First-principles data

r2SCAN+SOC gives the (10-10) Hf2As surface (No. 189) (18.7 Å thick layer) a work function of 3.97 eV.

GGA-PBEsol predicts that a (010) slab of RbCo3O6 (thickness t ≈ 13 Å (ordered-cell indices)) has a work function of 5.45 eV.